Relaxed structures from a DFT study of these cases:
- an N vacancy with added H near the interface of Si3N4 on the polar faces of GaN
- an N vacancy near the interface of Si3N4 on the polar faces of GaN

They can include metastable forms and reference structures, such as a clean host or a free molecule. Learned potentials proposed many of the starting structures, and made any amorphous part.

A periodic cell (Ga75H22N145Si50, charge -1, net moment 1 μB), relaxed in r2SCAN:
292
Lattice="11.4786 0 0 -0.4415 11.4701 0 -0.2932 -0.2245 23.9293" pbc="T T T"
H 7.204 10.32 0.03
N 10.172 1.22 0.441
N 0.03 6.613 0.547
N 9.18 4.395 0.687
N 1.696 0.427 0.826
N 6.997 1.963 0.785
N 3.843 2.714 0.843
N 0.761 3.555 0.841
N 6.13 4.981 0.765
N 3.058 5.774 0.849
N 2.172 8.852 0.825
N 10.545 9.627 0.772
N 4.316 11.097 0.809
N 8.304 7.353 0.919
N 5.264 8.077 0.887
N 7.419 10.404 1.012
Ga 8.742 2.491 1.257
Ga 10.136 7.833 1.346
Ga 9.239 10.966 1.312
Ga 0.408 1.667 1.363
Ga 5.698 3.169 1.411
Ga 10.947 4.865 1.426
Ga 4.748 6.262 1.415
Ga 1.784 7.024 1.362
Ga 0.846 10.178 1.38
Ga 6.541 0.281 1.472
Ga 3.373 0.904 1.464
Ga 2.583 4.087 1.464
Ga 7.848 5.56 1.458
Ga 3.918 9.335 1.494
Ga 7 8.613 1.554
N 0.361 1.741 3.331
N 8.796 2.508 3.266
N 10.967 4.83 3.34
N 1.694 7.089 3.343
N 10.108 7.846 3.303
N 9.225 10.939 3.287
N 6.537 0.204 3.411
N 3.474 0.953 3.406
N 5.656 3.264 3.365
N 2.571 4.006 3.402
N 7.875 5.552 3.373
N 4.814 6.318 3.378
N 3.911 9.365 3.408
N 0.82 10.124 3.351
N 7.003 8.615 3.455
Ga 1.682 0.451 3.986
Ga 10.093 1.24 3.983
Ga 7.017 2.006 3.966
Ga 3.903 2.741 4.027
Ga 0.804 3.51 3.997
Ga 9.209 4.271 3.983
Ga 6.105 5.034 4.018
Ga 3.025 5.809 3.983
Ga -0.051 6.601 4.011
Ga 8.354 7.336 4.01
Ga 2.123 8.861 4.016
Ga 10.534 9.647 3.965
Ga 7.464 10.429 4.002
Ga 5.231 8.085 4.051
Ga 4.344 11.159 4.051
N 10.097 1.236 5.943
N 7.008 2.003 5.929
N 9.212 4.284 5.931
N 3.026 5.81 5.943
N 8.345 7.346 5.948
N 10.534 9.652 5.921
N 7.461 10.421 5.949
N 1.69 0.465 5.953
N 3.905 2.754 5.975
N 0.812 3.518 5.95
N 6.118 5.043 5.957
N -0.066 6.585 5.957
N 5.231 8.1 5.981
N 2.133 8.877 5.964
N 4.343 11.165 5.991
Ga 6.563 0.22 6.576
Ga 3.447 0.975 6.609
Ga 0.382 1.74 6.618
Ga 8.767 2.503 6.579
Ga 5.674 3.259 6.593
Ga 2.577 4.032 6.599
Ga 10.976 4.79 6.587
Ga 7.885 5.561 6.57
Ga 4.787 6.308 6.594
Ga 1.711 7.086 6.587
Ga 10.102 7.884 6.587
Ga 7.01 8.629 6.561
Ga 3.9 9.373 6.601
Ga 0.81 10.159 6.606
Ga 9.227 10.924 6.59
N 6.551 0.215 8.529
N 8.761 2.513 8.529
N 5.666 3.264 8.546
N 10.979 4.79 8.54
N 7.876 5.58 8.511
N 4.792 6.305 8.539
N 1.711 7.086 8.53
N 10.103 7.917 8.534
N 7.007 8.639 8.5
N 3.902 9.36 8.542
N 9.234 10.934 8.544
N 3.449 0.982 8.564
N 0.396 1.744 8.593
N 2.577 4.033 8.559
N 0.819 10.165 8.575
Ga 9.193 4.309 9.142
Ga -0.074 6.602 9.112
Ga 8.336 7.37 9.125
Ga 5.257 8.089 9.131
Ga 7.46 10.42 9.129
Ga 4.329 11.155 9.134
Ga 10.091 1.251 9.185
Ga 6.996 1.998 9.165
Ga 3.898 2.765 9.206
Ga 0.831 3.53 9.24
Ga 6.124 5.043 9.175
Ga 3.028 5.812 9.196
Ga 2.129 8.867 9.183
Ga 1.712 0.457 9.269
Ga 10.548 9.688 9.262
N -0.108 6.624 11.026
N 8.343 7.4 11.047
N 10.076 1.284 11.126
N 6.989 1.985 11.124
N 9.166 4.346 11.076
N 6.131 5.024 11.134
N 3.032 5.819 11.146
N 5.297 8.061 11.071
N 2.138 8.834 11.128
N 7.467 10.438 11.066
N 4.3 11.108 11.072
N 3.896 2.772 11.167
N 0.824 3.547 11.244
N 1.742 0.444 11.271
N 10.559 9.751 11.291
Ga 6.512 0.171 11.634
Ga 8.756 2.568 11.729
Ga 10.931 4.866 11.659
Ga 7.862 5.66 11.737
Ga 1.636 7.037 11.709
Ga 10.091 7.916 11.746
Ga 7.033 8.654 11.686
Ga 3.945 9.29 11.655
Ga 3.529 0.972 11.809
Ga 0.364 1.728 11.846
Ga 5.675 3.245 11.756
Ga 4.818 6.306 11.769
Ga 9.155 11.03 11.824
Ga 2.601 4.071 11.915
Ga 0.921 10.108 11.966
H 4.074 1.095 13.425
H 0.214 1.495 13.383
N 6.322 -0.077 13.487
N 8.789 2.917 13.61
N 10.696 5.141 13.596
N 1.299 7.039 13.606
N 10.024 7.822 13.65
N 3.945 8.732 13.551
N 7.311 8.79 13.588
N 8.03 5.886 13.667
N 4.963 6.109 13.681
N 5.603 3.127 13.802
N 2.936 4.213 13.798
N 9.045 -0.037 13.866
N 1.485 9.753 13.894
H -0.123 4.462 14.006
H 4.086 9.632 14.028
H 6.569 3.368 14.053
Si 9.025 4.579 14.115
Si 8.413 7.553 14.177
Si 7.123 10.417 14.187
Si -0.266 6.768 14.251
Si 2.275 8.255 14.26
Si 5.622 1.219 14.433
H 0.401 2.576 14.426
Si 4.55 4.567 14.351
H 9.383 10.993 14.396
Si 4.678 7.477 14.625
Si 8.736 1.589 14.734
N 0.514 3.301 15.142
Si 2.133 3.83 15.252
Si 0.923 10.442 15.284
N 7.152 1.478 15.456
N 1.603 0.639 15.563
N 3.161 7.562 15.568
N 10.703 10.545 15.702
N 3.35 2.684 15.83
N 9.159 4.282 15.774
N 4.793 0.453 15.851
N 10.079 1.722 15.903
N 8.404 7.851 15.907
N 6.892 10.308 15.901
N -0.421 6.74 16.015
N 4.71 4.775 16.089
N 5.531 7.919 16.062
Si 10.564 3.368 16.158
Si -0.075 0.701 16.289
Si 3.116 1.099 16.267
H 9.07 5.068 16.406
N 1.899 5.165 16.39
Si 6.993 8.684 16.487
Si 6.541 0.268 16.551
N 1.307 9.63 16.831
Si 9.769 7.551 16.91
Si 4.505 3.284 16.969
Si 4.043 7.942 17.004
Si 3.405 5.33 17.169
Si 0.463 5.69 17.153
Si -0.305 10.062 17.3
H 6.6 2.585 17.429
N 11.034 4.144 17.596
N 5.671 2.315 17.751
H 6.789 6.044 17.843
N 2.654 1.326 17.917
N -0.059 0.208 18.02
N 10.284 8.859 17.989
Si 2.584 9.414 17.975
N 9.38 6.386 18.095
N 3.954 6.611 18.112
N 7.09 0.276 18.239
N 3.47 3.956 18.184
N 7.061 8.833 18.185
H 3.168 10.709 18.288
H 2.176 0.557 18.361
N 0.605 6.69 18.601
H 8.764 2.02 18.685
Si 7.908 5.957 18.798
Si 2.671 2.692 18.937
Si 7.434 10.372 18.933
Si 10.051 3.829 19.041
N 9.681 2.139 19.107
Si 5.956 1.258 19.205
N 8.33 4.377 19.327
Si 10.431 0.632 19.428
Si 10.557 6.461 19.37
N 2.047 8.818 19.545
N 9.033 10.636 19.559
Si 6.505 8.134 19.715
Si 10.14 9.255 19.701
Si 4.232 6.241 19.816
N 5.043 -0.08 19.982
N 1.295 2.979 19.963
Si 1.57 7.209 20.001
N 3.809 2.274 20.137
N 10.91 4.92 20.07
N 5.411 4.89 20.158
N 7.491 6.853 20.241
N 4.878 7.937 20.223
N 2.545 5.808 20.319
N 9.912 7.716 20.334
N 6.662 9.757 20.349
N 6.397 2.472 20.399
N 2.167 0.278 20.547
Si 7.107 4.03 20.458
Si 1.107 4.603 20.62
Si 3.805 0.715 20.814
Si 4.88 3.361 20.762
N -0.055 9.853 20.754
Si 1.693 10.035 20.751
Si 4.811 9.726 20.86
Si 1.152 1.57 21.074
N 11.016 0.918 21.151
H -0.437 10.684 21.221
Si 8.698 7.338 21.479
N 0.692 7.321 21.608
H 0.161 8.193 21.573
N 3.173 9.879 21.76
Si 7.293 10.078 21.947
N 8.382 0.268 22.157
N 7.355 4.302 22.183
N 0.755 4.793 22.324
N 8.222 8.716 22.327
N 4.51 3.641 22.416
N 9.539 5.993 22.369
N 5.562 10.135 22.445
H 7.59 0.796 22.547
N 4.115 0.941 22.486
Si 9.822 1.238 22.512
N 1.689 2.288 22.547
N 10.114 3.01 22.523
H 5.489 6.117 22.558
Si -0.174 6.201 22.671
Si 8.964 4.372 22.847
Si 5.779 4.722 22.952
Si 4.086 10.837 23.004
Si 3.437 2.401 23.055
Si 0.377 3.324 23.054
H 1.942 8.622 23.733
H 10.187 9.387 23.68
H 7.957 7.286 23.838
H 5.006 7.907 23.797

A periodic cell (Ga75H22N145Si50, charge -2), relaxed in r2SCAN:
292
Lattice="11.4786 0 0 -0.4415 11.4701 0 -0.2932 -0.2245 23.9293" pbc="T T T"
H 7.173 10.333 0.042
N 10.163 1.225 0.472
N 0.014 6.605 0.572
N 9.172 4.389 0.704
N 6.993 1.964 0.815
N 3.839 2.715 0.841
N 6.12 4.984 0.768
N 2.159 8.851 0.827
N 10.531 9.625 0.781
N 4.311 11.103 0.811
N 1.683 0.427 0.852
N 0.754 3.552 0.851
N 3.045 5.775 0.873
N 8.292 7.35 0.93
N 5.253 8.081 0.89
N 7.407 10.406 1.024
Ga 8.741 2.49 1.255
Ga 10.122 7.829 1.344
Ga 9.225 10.967 1.309
Ga 3.371 0.907 1.448
Ga 0.397 1.67 1.369
Ga 5.687 3.174 1.4
Ga 10.939 4.86 1.425
Ga 4.743 6.261 1.405
Ga 1.768 7.024 1.36
Ga 0.832 10.176 1.375
Ga 6.526 0.279 1.471
Ga 2.576 4.078 1.455
Ga 7.835 5.555 1.454
Ga 6.989 8.614 1.549
Ga 3.907 9.343 1.483
N 0.345 1.736 3.343
N 8.786 2.5 3.277
N 10.954 4.826 3.346
N 1.677 7.087 3.347
N 10.092 7.843 3.308
N 9.209 10.933 3.293
N 6.524 0.198 3.417
N 3.462 0.949 3.403
N 5.644 3.26 3.366
N 2.558 3.999 3.401
N 7.862 5.547 3.376
N 4.802 6.317 3.377
N 3.896 9.363 3.405
N 0.801 10.118 3.353
N 6.989 8.611 3.456
Ga 1.671 0.446 3.979
Ga 10.079 1.231 3.99
Ga 7.002 2 3.961
Ga 3.89 2.735 4.021
Ga 0.792 3.505 3.994
Ga 9.196 4.265 3.981
Ga 6.089 5.03 4.012
Ga 3.011 5.804 3.97
Ga -0.067 6.598 4.011
Ga 8.336 7.332 4.008
Ga 5.216 8.082 4.047
Ga 2.108 8.858 4.011
Ga 10.517 9.642 3.967
Ga 7.447 10.424 4.002
Ga 4.33 11.157 4.05
N 1.67 0.455 5.948
N 6.991 1.99 5.928
N 0.792 3.509 5.944
N 9.195 4.275 5.928
N 3.004 5.804 5.933
N 8.324 7.341 5.946
N 10.509 9.645 5.923
N 10.076 1.22 5.951
N 3.886 2.745 5.968
N 6.099 5.033 5.95
N -0.087 6.581 5.955
N 5.211 8.095 5.977
N 2.112 8.873 5.956
N 7.441 10.412 5.95
N 4.328 11.16 5.989
Ga 6.547 0.208 6.591
Ga 3.428 0.967 6.608
Ga 0.363 1.73 6.617
Ga 8.748 2.492 6.583
Ga 5.656 3.247 6.588
Ga 2.558 4.024 6.593
Ga 10.96 4.784 6.583
Ga 7.865 5.554 6.563
Ga 4.766 6.299 6.587
Ga 1.693 7.082 6.584
Ga 10.079 7.878 6.595
Ga 6.989 8.623 6.569
Ga 3.878 9.369 6.597
Ga 0.788 10.148 6.608
Ga 9.2 10.908 6.609
N 6.537 0.196 8.544
N 8.743 2.499 8.526
N 5.647 3.244 8.532
N 2.553 4.021 8.542
N 10.966 4.783 8.526
N 7.856 5.569 8.495
N 4.767 6.288 8.523
N 1.69 7.083 8.518
N 10.075 7.908 8.536
N 6.98 8.627 8.503
N 3.874 9.356 8.525
N 3.423 0.971 8.552
N 0.369 1.73 8.58
N 0.788 10.146 8.564
N 9.197 10.907 8.562
Ga 9.18 4.304 9.13
Ga -0.093 6.597 9.115
Ga 8.306 7.356 9.136
Ga 5.218 8.081 9.124
Ga 4.3 11.145 9.148
Ga 10.069 1.226 9.189
Ga 6.976 1.986 9.176
Ga 3.874 2.753 9.207
Ga 0.812 3.516 9.241
Ga 6.103 5.026 9.164
Ga 2.998 5.801 9.19
Ga 2.11 8.862 9.197
Ga 7.428 10.391 9.19
Ga 1.684 0.436 9.266
Ga 10.526 9.675 9.292
N 9.164 4.344 11.045
N -0.128 6.626 11.015
N 8.302 7.377 11.046
N 5.232 8.047 11.038
N 10.047 1.241 11.118
N 6.977 1.978 11.129
N 3.869 2.765 11.147
N 6.109 5.001 11.107
N 2.988 5.807 11.123
N 2.12 8.836 11.129
N 7.416 10.385 11.148
N 4.262 11.108 11.065
N 1.688 0.416 11.221
N 0.803 3.53 11.231
N 10.53 9.732 11.31
Ga 6.462 0.164 11.671
Ga 8.76 2.563 11.691
Ga 10.927 4.867 11.659
Ga 7.838 5.624 11.744
Ga 4.773 6.281 11.734
Ga 1.615 7.046 11.734
Ga 6.955 8.583 11.746
Ga 3.917 9.295 11.697
Ga 3.456 0.96 11.836
Ga 0.34 1.701 11.839
Ga 5.639 3.23 11.759
Ga 10.048 7.894 11.753
Ga 2.584 4.064 11.927
Ga 9.114 11 11.875
Ga 0.915 10.095 12.023
H 3.643 1.098 13.387
H 0.236 1.475 13.372
N 6.141 0.052 13.492
N 8.997 2.937 13.528
N 10.753 5.191 13.584
N 4.987 6.148 13.624
N 1.281 7.108 13.595
N 9.913 7.805 13.643
N 6.915 8.268 13.631
N 4.034 8.744 13.599
N 8.04 5.745 13.663
N 5.57 3.176 13.817
N 2.928 4.294 13.791
N 9.067 0 13.898
N 1.534 9.762 13.908
H 6.535 3.451 14.039
H -0.047 4.53 14.003
H 4.138 9.668 14.038
Si 9.137 4.553 14.092
Si 8.321 7.408 14.2
Si -0.275 6.835 14.254
Si 5.378 7.68 14.28
Si 2.368 8.23 14.331
H 0.432 2.605 14.441
Si 4.529 4.686 14.359
Si 5.647 1.385 14.515
H 9.333 10.943 14.457
Si 6.986 11.214 14.575
Si 8.88 1.715 14.707
N 0.535 3.36 15.122
N 7.285 1.422 15.223
Si 2.146 3.892 15.259
Si 0.937 10.444 15.302
N 1.534 0.677 15.536
N 4.626 0.511 15.714
N 9.203 4.253 15.748
N 10.694 10.53 15.716
N 3.334 2.746 15.833
N 2.895 7.645 15.754
N 10.137 1.762 15.916
N 8.386 7.852 15.907
N 6.647 10.276 15.906
N -0.435 6.769 16.015
N 5.534 7.842 16.005
N 4.717 4.803 16.084
Si 3.011 1.178 16.24
Si 10.628 3.397 16.184
Si -0.088 0.686 16.307
H 9.02 5.016 16.388
N 1.907 5.175 16.422
Si 6.96 8.671 16.484
Si 5.132 10.847 16.75
Si 9.758 7.572 16.923
Si 4.019 7.975 16.922
N 1.316 9.734 16.885
Si 4.532 3.304 16.984
H 6.436 2.026 17.066
Si 3.433 5.377 17.17
Si 0.481 5.738 17.159
Si -0.302 10.068 17.326
N 11.051 4.176 17.62
N 5.685 2.289 17.71
N 2.589 1.369 17.902
H 6.786 6.053 17.86
N -0.097 0.212 18.034
N 10.296 8.859 18.017
Si 2.599 9.396 18.015
N 9.376 6.395 18.099
N 4.002 6.644 18.109
N 3.505 3.981 18.197
N 7.083 8.875 18.185
H 2.118 0.59 18.337
N 7.365 0.415 18.45
H 3.063 10.706 18.451
N 0.6 6.7 18.622
H 8.771 1.971 18.734
Si 7.909 5.965 18.81
Si 2.665 2.723 18.933
Si 7.482 10.432 18.992
N 9.695 2.148 19.148
Si 10.055 3.828 19.062
Si 6.102 1.249 19.167
N 8.34 4.396 19.356
Si 10.552 6.461 19.373
Si 10.419 0.626 19.453
N 2.02 8.796 19.591
Si 6.513 8.154 19.698
Si 10.185 9.249 19.744
N 9.091 10.6 19.656
Si 4.241 6.282 19.799
N 5.086 -0.056 20.001
N 1.273 2.99 19.966
Si 1.564 7.206 20.032
N 10.905 4.93 20.095
N 3.747 2.318 20.182
N 5.411 4.928 20.192
N 7.497 6.871 20.249
N 4.891 7.961 20.236
N 2.545 5.81 20.329
N 6.357 2.508 20.397
N 9.933 7.707 20.362
N 6.692 9.738 20.381
Si 7.091 4.044 20.454
N 2.187 0.281 20.562
Si 1.108 4.61 20.623
Si 4.864 3.386 20.748
Si 3.833 0.742 20.791
N -0.025 9.84 20.83
Si 1.718 10.035 20.772
Si 4.845 9.754 20.852
Si 1.171 1.573 21.074
N 11.034 0.922 21.188
H -0.416 10.678 21.274
Si 8.698 7.341 21.485
H 0.189 8.202 21.628
N 0.698 7.315 21.662
N 3.195 9.876 21.783
Si 7.312 10.061 21.962
N 8.401 0.256 22.19
N 7.35 4.305 22.197
N 0.752 4.791 22.341
N 4.503 3.66 22.425
N 9.531 5.989 22.396
N 8.237 8.7 22.38
H 7.598 0.789 22.54
N 4.126 0.95 22.487
Si 9.83 1.24 22.504
N 10.107 3.009 22.55
N 5.587 10.144 22.475
N 1.69 2.289 22.562
H 5.496 6.141 22.587
Si -0.185 6.194 22.676
Si 8.955 4.372 22.85
Si 5.774 4.733 22.939
Si 3.442 2.408 23.038
Si 4.1 10.846 22.989
Si 0.376 3.32 23.054
H 1.929 8.619 23.734
H 10.157 9.375 23.689
H 7.953 7.299 23.848
H 4.998 7.916 23.799

A periodic cell (Ga75H22N145Si50, charge -2), relaxed in r2SCAN:
292
Lattice="11.4786 0 0 -0.4415 11.4701 0 -0.2932 -0.2245 23.9293" pbc="T T T"
H 7.173 10.318 0.039
N 10.171 1.224 0.438
N 0.028 6.619 0.541
N 9.175 4.399 0.686
N 1.69 0.429 0.825
N 6.99 1.961 0.783
N 0.758 3.56 0.839
N 6.125 4.98 0.771
N 3.052 5.776 0.848
N 2.165 8.855 0.827
N 10.537 9.628 0.773
N 4.31 11.102 0.821
N 3.837 2.72 0.851
N 8.295 7.354 0.92
N 5.256 8.078 0.891
N 7.41 10.405 1.017
Ga 8.736 2.49 1.264
Ga 10.129 7.834 1.349
Ga 9.231 10.968 1.314
Ga 0.4 1.669 1.365
Ga 5.695 3.167 1.421
Ga 10.941 4.869 1.428
Ga 4.74 6.263 1.423
Ga 1.777 7.027 1.364
Ga 0.836 10.181 1.383
Ga 6.536 0.283 1.487
Ga 3.364 0.906 1.472
Ga 2.575 4.092 1.471
Ga 7.844 5.561 1.465
Ga 3.91 9.336 1.5
Ga 6.992 8.612 1.561
N 0.346 1.735 3.333
N 8.782 2.503 3.271
N 10.954 4.826 3.342
N 1.679 7.084 3.342
N 10.093 7.842 3.305
N 9.209 10.934 3.289
N 6.524 0.2 3.421
N 3.46 0.949 3.412
N 5.644 3.257 3.371
N 2.557 4.002 3.406
N 7.862 5.549 3.378
N 4.8 6.313 3.384
N 3.897 9.362 3.413
N 0.803 10.12 3.352
N 6.989 8.61 3.46
Ga 1.667 0.445 3.993
Ga 10.077 1.232 3.989
Ga 7.005 1.999 3.981
Ga 3.888 2.735 4.033
Ga 0.788 3.505 4
Ga 9.196 4.265 3.989
Ga 6.092 5.028 4.023
Ga 3.009 5.805 3.989
Ga -0.067 6.597 4.015
Ga 8.34 7.333 4.019
Ga 2.107 8.856 4.017
Ga 10.515 9.642 3.972
Ga 7.451 10.423 4.014
Ga 5.218 8.08 4.059
Ga 4.331 11.155 4.061
N 6.99 1.987 5.943
N 9.194 4.272 5.937
N 3.005 5.8 5.947
N 10.508 9.64 5.929
N 1.669 0.452 5.96
N 10.074 1.218 5.951
N 3.885 2.741 5.981
N 0.791 3.506 5.951
N 6.099 5.03 5.962
N -0.087 6.575 5.96
N 8.323 7.335 5.956
N 5.213 8.09 5.989
N 2.112 8.866 5.962
N 7.44 10.407 5.961
N 4.327 11.155 6.002
Ga 6.548 0.204 6.597
Ga 3.426 0.962 6.618
Ga 0.357 1.729 6.619
Ga 8.75 2.49 6.588
Ga 5.656 3.245 6.596
Ga 2.553 4.021 6.599
Ga 10.957 4.781 6.593
Ga 7.867 5.549 6.575
Ga 4.766 6.295 6.596
Ga 1.689 7.077 6.59
Ga 10.079 7.872 6.599
Ga 6.99 8.618 6.577
Ga 3.875 9.362 6.601
Ga 0.786 10.142 6.608
Ga 9.201 10.907 6.612
N 8.739 2.497 8.54
N 5.643 3.241 8.548
N 10.957 4.777 8.546
N 7.853 5.561 8.515
N 4.765 6.284 8.54
N 1.684 7.075 8.532
N 10.069 7.9 8.547
N 6.979 8.621 8.519
N 3.87 9.347 8.539
N 6.535 0.191 8.559
N 3.419 0.962 8.582
N 0.361 1.73 8.593
N 2.547 4.016 8.56
N 0.786 10.138 8.574
N 9.196 10.906 8.576
Ga 9.173 4.294 9.147
Ga -0.1 6.591 9.119
Ga 8.304 7.348 9.142
Ga 5.219 8.075 9.128
Ga 4.307 11.13 9.139
Ga 10.063 1.227 9.196
Ga 6.977 1.982 9.173
Ga 3.873 2.756 9.196
Ga 0.804 3.512 9.248
Ga 6.102 5.022 9.17
Ga 2.994 5.797 9.191
Ga 2.103 8.853 9.196
Ga 7.429 10.386 9.188
Ga 1.659 0.43 9.251
Ga 10.523 9.665 9.287
N -0.137 6.615 11.029
N 10.044 1.243 11.138
N 6.978 1.969 11.136
N 9.15 4.327 11.08
N 6.107 4.992 11.125
N 2.989 5.797 11.136
N 8.296 7.365 11.065
N 5.236 8.04 11.053
N 2.115 8.819 11.139
N 4.27 11.087 11.092
N 3.87 2.754 11.173
N 7.418 10.383 11.163
N 1.668 0.403 11.256
N 0.8 3.526 11.257
N 10.534 9.721 11.324
Ga 6.477 0.163 11.659
Ga 3.443 0.944 11.67
Ga 8.75 2.548 11.722
Ga 10.914 4.859 11.661
Ga 4.774 6.273 11.726
Ga 1.607 7.03 11.728
Ga 6.961 8.583 11.738
Ga 3.905 9.266 11.698
Ga 5.655 3.222 11.756
Ga 7.832 5.617 11.761
Ga 10.041 7.889 11.751
Ga 0.325 1.706 11.855
Ga 2.574 4.064 11.926
Ga 9.127 10.991 11.857
Ga 0.906 10.066 12.028
H 0.197 1.498 13.398
N 6.15 0.117 13.509
H 3.82 1.173 13.504
N 8.909 2.904 13.595
N 10.715 5.17 13.598
N 5.012 6.152 13.629
N 1.275 7.066 13.604
N 6.925 8.315 13.648
N 4.028 8.715 13.611
N 8.021 5.753 13.702
N 9.91 7.801 13.653
N 5.532 3.107 13.825
N 2.959 4.285 13.798
N 9.049 0.015 13.9
N 1.565 9.721 13.926
H -0.07 4.52 13.998
H 6.514 3.225 14.097
Si 9.096 4.538 14.122
H 4.11 9.629 14.073
Si -0.291 6.816 14.246
Si 8.319 7.42 14.212
Si 5.145 1.276 14.312
Si 4.57 4.675 14.33
Si 5.394 7.695 14.263
Si 2.368 8.176 14.34
H 0.441 2.616 14.419
H 9.294 10.927 14.452
Si 6.978 11.214 14.562
Si 8.923 1.676 14.775
N 0.558 3.359 15.114
Si 2.161 3.891 15.247
Si 0.975 10.414 15.305
N 7.379 1.352 15.449
N 1.614 0.642 15.547
N 10.739 10.534 15.716
N 3.342 2.701 15.805
N 9.21 4.239 15.785
N 2.887 7.583 15.775
N 4.739 0.545 15.88
N 10.207 1.759 15.938
N 8.372 7.889 15.918
N -0.43 6.771 16.013
N 5.532 7.938 15.98
N 6.768 10.414 16.021
N 4.756 4.785 16.064
Si 10.661 3.404 16.183
Si -0.017 0.683 16.301
Si 3.067 1.136 16.297
H 9.08 5.027 16.409
N 1.933 5.143 16.447
Si 6.948 8.763 16.474
Si 6.47 0.563 16.708
Si 4.536 3.282 16.897
Si 9.754 7.585 16.905
Si 4.042 7.948 16.895
N 1.345 9.714 16.898
Si 0.504 5.756 17.15
Si 3.473 5.372 17.156
Si -0.272 10.068 17.326
N 5.778 2.206 17.602
N 11.082 4.193 17.614
H 6.595 2.814 17.738
H 6.801 6.061 17.832
N 2.615 1.375 17.928
N -0.045 0.219 18.034
N 10.287 8.877 17.997
Si 2.666 9.431 17.977
N 9.391 6.409 18.092
N 4.041 6.64 18.101
N 3.588 3.954 18.166
N 7.04 8.861 18.188
N 7.129 0.33 18.348
H 3.187 10.747 18.335
H 2.139 0.607 18.38
N 0.615 6.731 18.607
H 8.766 2.048 18.727
Si 7.919 5.984 18.787
Si 2.716 2.735 18.936
Si 10.07 3.86 19.036
Si 7.443 10.382 18.956
N 9.704 2.168 19.098
Si 5.981 1.228 19.314
N 8.334 4.398 19.318
Si 10.441 0.65 19.422
Si 10.57 6.488 19.368
N 2.088 8.834 19.555
N 9.044 10.652 19.573
Si 6.505 8.149 19.714
Si 10.149 9.272 19.707
Si 4.253 6.278 19.799
N 5.059 -0.084 20.04
N 1.342 3.018 19.966
Si 1.591 7.237 19.996
N 3.85 2.269 20.124
N 10.922 4.947 20.074
N 5.425 4.917 20.172
N 7.496 6.865 20.236
N 2.562 5.826 20.297
N 9.917 7.734 20.34
N 4.89 7.948 20.262
N 6.402 2.525 20.377
N 6.676 9.758 20.372
Si 7.11 4.088 20.464
N 2.177 0.293 20.552
Si 1.125 4.633 20.619
Si 1.709 10.044 20.749
Si 3.807 0.722 20.838
Si 4.883 3.39 20.766
N -0.04 9.866 20.753
Si 4.816 9.709 20.896
N 11.029 0.941 21.14
Si 1.164 1.592 21.066
H -0.417 10.703 21.213
Si 8.704 7.348 21.482
N 0.705 7.331 21.605
H 0.178 8.205 21.575
N 3.176 9.89 21.782
Si 7.302 10.081 21.964
N 8.387 0.277 22.161
N 7.357 4.322 22.188
N 0.766 4.806 22.322
N 8.229 8.718 22.341
N 4.506 3.653 22.417
N 9.543 6 22.366
N 4.121 0.954 22.502
Si 9.835 1.246 22.515
N 1.695 2.301 22.545
N 10.119 3.022 22.521
N 5.569 10.138 22.47
H 7.612 0.789 22.605
H 5.487 6.126 22.569
Si -0.168 6.213 22.669
Si 8.968 4.382 22.852
Si 5.778 4.732 22.963
Si 4.089 10.846 23.021
Si 3.435 2.412 23.067
Si 0.38 3.336 23.052
H 1.937 8.627 23.735
H 10.177 9.387 23.68
H 7.947 7.289 23.84
H 4.996 7.907 23.801
